RuAl2 [I4/mmm], Pb substituting for Ru, 6.25% Pb; r2SCAN; lattice constant a 3.174 Å; lattice constant c 8.389 Å; mean distance from the doped site to its 14 nearest neighbours 2.927 Å; change in volume per atom 2.690 %
cubic SrMg4La [F-43m]; HSE06; density of states within about 0.4 eV of the Fermi level 0.661 states/eV per atom
tetragonal Mg2TiAu3 [P4/mmm], (101) surface, 9.1 Å film; r2SCAN+D3(BJ)-ATM; density of states within about 0.2 eV of the Fermi level 0.508 states/eV per atom; largest spin moment on one atom 1.005 μB
orthorhombic InAl4Te7 [Pmn2_1]; r2SCAN; lattice constant a 17.34 Å; lattice constant b 7.074 Å; lattice constant c 6.927 Å